DFT results

Within MS-B86bl, NaTaN₂ in I4̄2d is found to have an enthalpy of formation of -0.79 eV per atom.
Within DD-RSH-CAM, ordered YSc₀.₅In₀.₅N₂ in Cmmm (at a pressure of 8 GPa) is found to have a calculated minimum direct energy gap of 2.044 eV.
Within r2SCAN+SOC, TiInSn in Cmcm is found to have an enthalpy of formation of -0.18 eV per atom.
Within r²SCAN, Bi₂ScAlO₆ in R3̄ is found to have a lowest q = 0 optical phonon frequency ν_opt (minus sign if imaginary) of 89.30 cm^-1, a direction-averaged lattice contribution to the thermal conductivity at 300 K of 3.277 W m⁻¹ K⁻¹, a κ_L perpendicular to c at 300 K of 3.154 W m⁻¹ K⁻¹, a lattice thermal conductivity κ_L along c at 300 K of 3.524 W m⁻¹ K⁻¹ and an average lattice thermal conductivity of the isotopically pure crystal at 300 K of 3.278 W m⁻¹ K⁻¹.
SrMgPd2Zn in I-4m2 was studied in r²SCAN, where its enthalpy of formation equals -0.58 eV per atom.
As measured, C (diamond, Fd-3m) has a highest zone-centre phonon of 1332 cm⁻¹ (single crystal, Raman). Within rVV10, 3R graphite (C) (remark: without LO-TO splitting) is found to have an ω_max(Γ) of 1544 cm^-1.
BaPbF₄ in P4/mmm was studied in SevenNet-l3i5 (machine-learned potential), where its bulk modulus K equals 62 GPa.
CsLiS in P4/nmm was studied in GGA-PBEsol, where its volume per atom equals 25.1 Å³ per atom.
LuPtSi in Pnma (using the HfPtSi cell parameters) was studied in LDA, where its electronic density of states near the Fermi level (within about 0.4 eV) equals 0.507 states/eV per atom.
Within r2SCAN+SOC, Ti₂TaGeSi₅ in C2 is found to have a volume per atom of 14.4 Å³ per atom.
Within PET-OMAD-S (machine-learned potential), Al₂BSb₃ in I4̄m2 is found to have a bulk modulus K of 62 GPa.
Al₄CO₄ in Cmc2₁ (uniaxial [010] strain of +2%) was studied in PET-MAD-S 1.6 (machine-learned potential), where its strain energy E_s equals 1.929 meV atom⁻¹ and its applied uniaxial stress (σ > 0 for tension) equals 2.535 GPa.
Fr₂BaCl₄ in I4/mmm (using the Fr₂PbCl₄ cell parameters) was studied in BLYP+SOC, where its lowest q = 0 optical phonon frequency ν_opt (minus sign if imaginary) equals -26.72 cm^-1.
Within HSE, Hf₂Se in P6₃/mmc is found to have an electronic density of states near the Fermi level (within about 0.2 eV) of 0.315 states/eV per atom.
Within HISS, ordered Cu₂Al₀.₅Ga₀.₅S₃ in Cm (+2.4% (001) biaxial strain, out-of-plane dimension fixed) is found to have an electronic density of states near the Fermi level (within about 0.4 eV) of 0.336 states/eV per atom, a strain energy E_s of 10.72 meV atom⁻¹ and a mean in-plane stress σ_∥ (positive = tensile) of 3.766 GPa.
Within PBEsol+DMFT, CoGa2Se4 in I-42m is found to have a calculated band-gap energy of 1.46 eV.